| formula | symmetry | functional | result |
|---|---|---|---|
| AuLaO2 | No. 166 | PBEsol | total (electronic + ionic) dielectric constant 13 |
| MoTi2Si | No. 131 | PET-OMAD-S (machine-learned potential) | formation energy per atom -0.5 eV/atom |